DFT results

formula  space group  method  result  measured
Rh<sub>4</sub>CuIn<sub>5</sub>  P4/m, no. 83  r2SCAN+rVV10  ρ 10.70 g/cm³; formation energy ΔE<sub>cp</sub> relative to the most competing phases 58 meV/atom; cohesive energy E<sub>c</sub> 4.47 eV per atom; density of states at the Fermi energy 0.41 per eV per atom  -
RhBi3  Im-3  r2SCAN+rVV10  ρ 10.74 g/cm³; formation energy ΔE<sub>cp</sub> relative to the most competing phases 1 meV/atom; cohesive energy E<sub>c</sub> 3.51 eV per atom; density of states at the Fermi energy 0.06 per eV per atom  RhBi3 (β): density 10.7 g/cm³ (metastable phase, pycnometric)
TiW<sub>2</sub>Al  Fm-3m, no. 225  DFT (PBEsol)  ρ 12.05 g/cm³; formation energy ΔE<sub>cp</sub> relative to the most competing phases 442 meV/atom; density of states at the Fermi energy 1.61 per eV per atom  -
Lu<sub>2</sub>GeO<sub>5</sub>  C2/c, no. 15  r2SCAN meta-GGA  ρ 7.73 g/cm³; formation energy ΔE<sub>cp</sub> relative to the most competing phases 19 meV/atom; cohesive energy E<sub>c</sub> 6.48 eV per atom  -
CsBa16O16  Cmmm  DFT (PBEsol)  ρ 4.96 g/cm³; formation energy ΔE<sub>cp</sub> relative to the most competing phases 70 meV/atom; density of states at the Fermi energy 0.04 per eV per atom  -
Li2CuSbSe4  I-42m  DFT (PBEsol)  ρ 4.56 g/cm³; formation energy ΔE<sub>cp</sub> relative to the most competing phases 77 meV/atom  -
CoMn<sub>3</sub>MoN<sub>5</sub>  Pnma, no. 62  r2SCAN meta-GGA  ρ 7.01 g/cm³; formation energy ΔE<sub>cp</sub> relative to the most competing phases 23 meV/atom; cohesive energy E<sub>c</sub> 4.87 eV per atom; density of states at the Fermi energy 0.28 per eV per atom  -
K<sub>3</sub>RhHfSb<sub>3</sub>F<sub>24</sub>  Pmm2, no. 25  r2SCAN meta-GGA  ρ 4.02 g/cm³; formation energy ΔE<sub>cp</sub> relative to the most competing phases 79 meV/atom; cohesive energy E<sub>c</sub> 4.11 eV per atom  -
Sc<sub>4</sub>ZrN<sub>5</sub>  I4/m, no. 87  r2SCAN meta-GGA  ρ 4.93 g/cm³; formation energy ΔE<sub>cp</sub> relative to the most competing phases -1 meV/atom; cohesive energy E<sub>c</sub> 6.75 eV per atom; density of states at the Fermi energy 0.15 per eV per atom  -
t-LaNbO<sub>4</sub>  -  r2SCAN meta-GGA  ρ 5.79 g/cm³; formation energy ΔE<sub>cp</sub> relative to the most competing phases -82 meV/atom; cohesive energy E<sub>c</sub> 7.03 eV per atom  LaNbO4 (monoclinic, C2/c): density 5.906 g/cm³ (powder, X-ray density, XRD unit cell)
Li2PtSn  F-43m  r2SCAN meta-GGA  ρ 8.68 g/cm³; formation energy ΔE<sub>cp</sub> relative to the most competing phases -58 meV/atom; cohesive energy E<sub>c</sub> 3.71 eV per atom; density of states at the Fermi energy 0.32 per eV per atom  -
Ca<sub>3</sub>BeV<sub>12</sub>O<sub>32</sub>  P1, no. 1  HSE06 hybrid DFT  ρ 3.23 g/cm³; formation energy ΔE<sub>cp</sub> relative to the most competing phases 42 meV/atom  -
Hf<sub>2</sub>N<sub>2</sub>Po  I4/mmm, no. 139  r2SCAN meta-GGA  ρ 11.10 g/cm³; cohesive energy E<sub>c</sub> 6.34 eV per atom; density of states at the Fermi energy 0.17 per eV per atom  -
Ac<sub>2</sub>MgTiS<sub>6</sub>  P2<sub>1</sub>/c, no. 14  r2SCAN+rVV10  ρ 5.30 g/cm³; formation energy ΔE<sub>cp</sub> relative to the most competing phases -32 meV/atom; cohesive energy E<sub>c</sub> 5.39 eV per atom  -
NaCd<sub>2</sub>GaTe<sub>4</sub>  I-42m, no. 121  r2SCAN+rVV10  ρ 5.04 g/cm³; cohesive energy E<sub>c</sub> 2.69 eV per atom  -
Mn<sub>4</sub>Pt<sub>12</sub>B  Im-3m, no. 229  r2SCAN meta-GGA  ρ 17.05 g/cm³; formation energy ΔE<sub>cp</sub> relative to the most competing phases 6 meV/atom; cohesive energy E<sub>c</sub> 5.65 eV per atom; density of states at the Fermi energy 0.64 per eV per atom  -
Ba<sub>4</sub>Sc<sub>8</sub>Ru<sub>3</sub>RhSb<sub>4</sub>  Cmmm, no. 65  r2SCAN+rVV10  ρ 5.75 g/cm³; formation energy ΔE<sub>cp</sub> relative to the most competing phases -2 meV/atom; cohesive energy E<sub>c</sub> 4.92 eV per atom; density of states at the Fermi energy 0.33 per eV per atom  -
triclinic ZnMoO<sub>4</sub>  -  r2SCAN meta-GGA  ρ 4.34 g/cm³; formation energy ΔE<sub>cp</sub> relative to the most competing phases -24 meV/atom; cohesive energy E<sub>c</sub> 5.06 eV per atom  density 4.34 g/cm³
Ba<sub>6</sub>Sr<sub>21</sub>O<sub>26</sub>  Fm-3m, no. 225  r2SCAN meta-GGA  ρ 5.25 g/cm³; formation energy ΔE<sub>cp</sub> relative to the most competing phases 44 meV/atom; cohesive energy E<sub>c</sub> 5.17 eV per atom; density of states at the Fermi energy 0.11 per eV per atom  -
Cs<sub>2</sub>Nb<sub>3</sub>Se<sub>6</sub>  P6<sub>3</sub>/mcm, no. 193  r2SCAN meta-GGA  ρ 5.69 g/cm³; formation energy ΔE<sub>cp</sub> relative to the most competing phases 54 meV/atom; cohesive energy E<sub>c</sub> 4.44 eV per atom; density of states at the Fermi energy 0.35 per eV per atom  -
RbBaZrTaO<sub>6</sub>  Cmcm, no. 63  r2SCAN meta-GGA  ρ 6.52 g/cm³; cohesive energy E<sub>c</sub> 6.55 eV per atom  -
Cu2NiSn3S8  R-3m  r2SCAN+rVV10  ρ 4.89 g/cm³; formation energy ΔE<sub>cp</sub> relative to the most competing phases -40 meV/atom; cohesive energy E<sub>c</sub> 3.97 eV per atom  Cu2NiSn3S8 (cubic, Fd-3m): density 4.85 g/cm³ (X-ray density)
PbMn<sub>8</sub>Si<sub>15</sub>O<sub>40</sub>  P-1, no. 2  r2SCAN+U  ρ 4.42 g/cm³  -
(N2)(N2O4)  P42/mnm  r2SCAN+rVV10  ρ 1.63 g/cm³; formation energy ΔE<sub>cp</sub> relative to the most competing phases 22 meV/atom; cohesive energy E<sub>c</sub> 3.99 eV per atom  (N2)(N2O4) (solid, P21/c): density 1.46 g/cm³ (98 K, calculated from X-ray cell, X-ray diffraction)